Computed values

We ran r²SCAN on off-center N on Si's site in nickel monosilicide (NiSi) (Pnma) (remark: not checked against measurements) and found that its relative formation energy of N (most stable site = 0) under extreme Ni-rich conditions, at which a native defect forms at no energy cost is 0.10 eV, its relative formation energy of N (most stable site = 0) under extreme Si-rich conditions, at which a native defect forms at no energy cost is 4.02 eV and its formation energy relative to the most stable N site, at the midpoint of the chemical potential range is 1.91 eV.
We ran HSE06 on r2SCAN geometries on an O atom (bonded to 2 In, 1 Ga and 1 Zn; 2.47 Å from the defect) at an O vacancy holding one H (charge -1; as H on metal; the missing O was bonded to 2 In and 1 Ga; nearest metals Ga at 2.1 Å, Ga at 2.3 Å, In at 2.6 Å, In at 2.8 Å and In at 3.5 Å) in InGaZnO4 in the amorphous phase (remark: such values missed their lab check; a learned potential made the glass; it may ionize in a larger cell; metals trap two of the electrons, and in HSE06 such forms are almost never as stable as charge +1) and found that its ¹⁷O QCC (C_Q) is 2.94 MHz.
When Ga on Si's site at the Frank partial of interstitial type in elemental silicon (Si) (Fd-3m) (Burgers vector 1/3⟨111⟩, line along ⟨110⟩, fault plane (111), core structure: 5/7 ring, with every atom fourfold, one defect per 15.4 Å of line) is calculated with r²SCAN, the shortest interatomic distance from Ga in the bulk crystal (charge state -1) is 2.38 Å and the Löwdin atomic charge on Ga in the bulk (q = -1) is -0.26 e.
When interstitial H in amorphous Ga2O3 (180-atom sample no. 2) is calculated with HSE06 (relaxed in HSE06) + transition-state theory with r2SCAN prefactors (remark: a learned potential made the glass; the activation energy is too high, to judge by measurements), the base-10 logarithm of the defect diffusivity in cm²/s at 100 °C in the +1 charge state is -17.8, the base-10 logarithm of the defect diffusivity in cm²/s at 200 °C in the +1 charge state is -14.3, the base-10 logarithm of the defect diffusivity in cm²/s at 300 °C in the +1 charge state is -12.0 and the base-10 logarithm of the defect diffusivity in cm²/s at 400 °C in the +1 charge state is -10.4.
When bond cleavage in TaCl4* yielding TaCl3* + Cl* on ε-TaN(10-11) terminated by N atoms is calculated with harmonic transition-state theory on rev-vdW-DF2 (remark: this method missed its lab check on barriers), the log10 of the forward rate constant in s⁻¹ at 200 °C is 10.7, the log10 of the forward rate constant in s⁻¹ at 300 °C is 11.0, the log10 of the forward rate constant in s⁻¹ at 400 °C is 11.3 and the 300 °C reverse rate constant per site at unit coverages, log10(k/s⁻¹) is 4.6.
When the reaction [C2H3O2]* + TiCl4 → Cl* + [C2H3O2]TiCl3* at a full inhibitor layer of acetic acid (bound by AcOH → C2H3O2* + ½ H2; 5.6 per nm²) on bare TiN(100) (1.78 nm² cell) is calculated with r2SCAN+rVV10 (remark: not checked against measurements; an unconfirmed saddle; the adsorbed precursor is ionized, so this holds only at about one per cell), the E_TS − E_IS, with the adsorbed state as initial state (IS) is 0.51 eV.
We ran HSE06 on r2SCAN geometries on a Ga atom (bonded to 4 O; 3.20 Å from the defect) at an O vacancy holding two H (charge +2; as one H on metal and a hydroxyl; the missing O was bonded to 2 In and 1 Zn; nearest metals In at 1.9 Å, Zn at 2.3 Å, In at 2.6 Å, Ga at 2.9 Å and Ga at 3.3 Å) in amorphous indium gallium zinc oxide with an atomic ratio of In:Ga:Zn = 3:2:1 (remark: such values missed their lab check; a learned potential made the glass) and found that its ⁷¹Ga quadrupole coupling constant (C_Q) is -11.8 MHz.
We ran HSE on the complex formed by a H interstitial and a Sb dopant on a Si site (H_i–Sb_Si) in zinc blende GeSi (ordered alloy, total magnetic moment 0 μB for q = +2 and 1 μB for q = +1, metastable configuration for q = +1) (remark: one charge is never the lowest (negative U); the pair isn't bound at some charges; such barriers missed their lab check, and real ones can be far lower) and found that its nonradiative electron capture barrier in the Marcus approximation, charge state +2 before capture is 0.74 eV, its classical barrier for hole capture at charge state +1 (configuration-coordinate diagram) is 1.14 eV and its hole capture barrier from Marcus theory (initial charge state +1) is 0.86 eV.
We ran rev-vdW-DF2 on ZrCp(NMe2)3 adsorbed on Mo(110), with half a layer of O in threefold hollows (2×1) (adsorbed without dissociation, 0.89/nm²) (remark: at best metastable, as a reacted form is lower in r2SCAN+rVV10) and found that its shortest adsorbate–surface Zr–O distance is 2.18 Å.
When the gas-phase reaction Ru(tmm)(CO)2 + Si(OH)(NH2)3 → RuH(OSi(NH2)3)(tmm)(CO)2 (second reactant: a molecular model of a silanol on nitride; surface modeled: silicon nitride; tmm: trimethylenemethane) is calculated with PBE0-D3(BJ)//ωB97X-D3(BJ) (remark: not checked against measurements; the saddle lies below the product), the singlet TS enthalpy relative to isolated reactants (T = 298 K) is 83.1 kJ mol⁻¹.
When a vacuum-separated HfO2 (010) slab containing 2 cation layers and constructed from the monoclinic structure (space group P21/c) (without adsorbed species) is calculated with one-shot HSE06 on r2SCAN+rVV10 orbitals and geometries (remark: not checked against measurements; it may have no barrier to the lower form; only metastable), the specific surface energy (mean of both faces) is 2.17 J/m² and the energy difference E − E_m (m: bulk monoclinic P21/c phase) is 1788.4 meV per cation.
We ran RPA+rSE@PBEsol//r2SCAN+rVV10 on H2S adsorbed on H-terminated 4H-SiC(000-1), with one H on each top C atom (adsorbed without dissociation, 1.02/nm²) (remark: not checked against measurements) and found that its E_slab+ads − E_slab − E_ads,free is -0.15 eV.
When Mo(CO)6 adsorbed on a full inhibitor layer of benzenethiol (bound by PhSH → C6H5* + S* + ½ H2; 2.0 per nm²) on bare (110) face of tungsten (1.48 nm² of surface per supercell) is calculated with r2SCAN+rVV10, the shortest oxygen–tungsten distance, from the molecule to the surface is 2.24 Å, the Mo height of the precursor above the pristine layer's top heavy atom is 2.9 Å and the Q_Bader(adsorbate) is -0.17 e.
We ran PBE0-D3(BJ) on the gas-phase reaction In(NEt2)3 + HF → InF(NEt2)2 + HNEt2 (remark: not checked against measurements) and found that its reaction enthalpy at 298 K is -66.2 kJ mol⁻¹ and its molar reaction entropy Δ_rS_m at 298 K and 1 bar is 51 J/(mol K).
We ran ωB97M-V//r2SCAN+rVV10 on the reaction O-H* + hexyne → O-(hexyne·H)* (hexyne = 3-hexyne) on amorphous SiO2 with 4.1 OH per nm² (1.45 nm² cell) (remark: r2SCAN+rVV10 missed its lab check on barriers; one patch of a glass that a learned potential made; the slab has a lower form) and found that its E_TS − E_IS, with the adsorbed state as initial state (IS) is 1.88 eV and its apparent barrier (transition state vs. separated reactants) is 1.02 eV.
We ran B2GP-PLYP-D3(BJ)//ωB97X-D3(BJ) on the dissociation of SF5Br into SF4Br and F in the gas phase (remark: not checked against measurements; a species has a lower, rearranged form) and found that its BDE at 0 K is 4.16 eV.
When a free-standing HfO2 slab (parent phase: tetragonal P42/nmc, orientation: (101), cation layers: 6) (indexed on a 3.6 × 3.6 × 5.2 Å cell, 1×2 cell, bare, doped with 2 Y for Hf and 1 O vacancy per 89 Å² cell, dopants in the middle layers) is calculated with r2SCAN+rVV10 (remark: not checked against measurements; the doped film is only metastable), the solution energy with chemical potentials set by bixbyite-type Y2O3 and m-HfO2 is -0.173 eV per Y and the vacuum-level step change abs(ΔE_vac(doped) − ΔE_vac(undoped)) is 0.19 eV.
We ran B3LYP-D4/C-PCM on the first intermediate in the aqueous cleavage of the Si-O bond of SiF2-O in the ring SiF2O(SiH2O)3 (a cluster model of SiO2) by water (3 further explicit waters, in pure water, associative path; at this point: adduct) and found that its Si–O distance to the leaving group is 1.648 Å.
We ran r2SCAN ΔSCF on r2SCAN+rVV10 geometries on an O atom (bonded to 3 Ru of the surface) of the adsorbed product of the step MoO2Cl2 → MoOCl2* + O* on adsorbate-free Ru (0001) facet (adsorption density 0.99 nm⁻²) (remark: its lab check passed, but had no case like this; the product may have lower forms) and found that its O 1s core-level binding energy (CLBE, Fermi-level reference, aligned to one measured peak) is 530.36 eV.
We ran r²SCAN on an O atom (neighbours Ga at 1.84 Å (which has 4 O), In at 2.09 Å (6 O), In at 2.13 Å (5 O); 2.52 Å from the defect) at an O vacancy holding one H (charge +1; as H on metal; the missing O was bonded to 1 In and 2 Ga; nearest metals Ga at 1.7 Å, In at 2.2 Å, Ga at 2.4 Å, Ga at 2.7 Å and Ga at 3.5 Å) in amorphous In-Ga mixed oxide with a molar In-to-Ga ratio of 3:1 (remark: such values missed their lab check; a learned potential made the glass) and found that its ¹⁷O QCC (C_Q) is 4.89 MHz and its quadrupole asymmetry parameter η is 0.41.
When the gas-phase oxidative addition Ir(acac)(CO) + H2 → IrH2(acac)(CO) (acac: acetylacetonate) is calculated with PW6B95-D3(BJ)//ωB97X-D3(BJ) (remark: the same calculation in ωB97M-V missed its lab check on transition metals' reaction enthalpies), the enthalpy of reaction at 298 K is -180.3 kJ mol⁻¹.
We ran RPBE//rev-vdW-DF2 on the reaction Ru(Me-amd)(CO)2* → Ru(Me-amd)(CO)* + CO* on Al-terminated RuAl(100) (Me-amd: N,N'-dimethylacetamidinate) (remark: this method puts whole depositions too far uphill) and found that its ΔE_rxn (species adsorbed separately) is 0.40 eV.
We ran r2SCAN+rVV10 on initially bare AlN(10-10), after adsorbing 2.2 HCl per nm² (0.93 nm² cell) and found that its mean net atomic charge (Bader) of added H with 1 N neighbours is 0.40 e and its mean bonded H-N interatomic distance, added H attached to 1 N is 1.025 Å.
We ran HSE06 on r2SCAN+rVV10 geometries on a single layer of SnS-type SnSe (at -2% strain along the zigzag axis with the other axis held, uniform polarization reversal at fixed lattice) (remark: not checked against measurements; not at this method's own saddle) and found that its energy barrier for polarization reversal is 57.10 meV per 4-atom cell.